| Crystal | Case | Method | Remark | Gibbs energy of reaction at 25 °C [kJ/mol] |
|---|---|---|---|---|
| the aqueous reaction Si(OH)2(CH3)2 + HF → CH4 + SiF(OH)2(CH3) | undissociated molecules at 1 mol/L in pure water, no explicit solvent | r²SCAN-D4/SMD//B3LYP-D4 | checked against only a few measurements; the continuum hydrates HF too weakly | -150.4 |
| H₃PO₄ + Si(OH)₂(CH₂OH)(OSiH₃) = Si(OH)₂(CH₂OH)(OP(O)(OH)₂) + SiH₃(OH) (aqueous, forward reaction) | undissociated solutes at 1 mol L⁻¹ in pure water, no explicit solvent molecules | ωB97M-V/C-PCM//B3LYP-D4 | checked against only a few measurements | -0.4 |
| the aqueous reaction NH2OH + SiH(SiH3)(OSiH3)2 → SiH(ONH2)(OSiH3)2 + SiH4 | undissociated molecules at 1 mol/L in pure water, no explicit solvent | LC-ωPBE-D3(BJ)/SMD//B3LYP-D4 | checked against only a few measurements | -103.8 |
| formation of GeF₂(OH)(OOH) and SiH₃(OH) from H₂O₂ and GeF₂(OH)(OSiH₃) in aqueous solution | undissociated solutes at 1 mol L⁻¹ in pure water, no explicit solvent molecules | DLPNO-CCSD(T)/CBS//B3LYP-D4 plus ωB97M-V/SMD solvation | checked against only a few measurements | 25.8 |